Simulation summary

Q: What does LDA give for Na2LiTlI4 (Cmmm) (+1% biaxial strain in the (010) plane)?
A: The lowest optical phonon at the zone centre (negative if imaginary) is 32.25 cm⁻¹, the mean electronic relative permittivity is 4.621 and the long-wavelength refractive index (mean over directions) is 2.150.

Task: estimate the PBEsol result for tetragonal Ir2InPb (P4/mmm, tetragonal).
Answer: energy of formation 0.3 eV per atom

Q: What does PBEsol give for trigonal BaScCu2Si2 (P-3m1, trigonal)?
A: The volume is 19 Å³ per atom.

Q: What does MACE-MPA-0 (machine-learned potential) give for monoclinic YSc2Cu3O6 (C2/m, monoclinic)?
A: The volume is 14 Å³ per atom.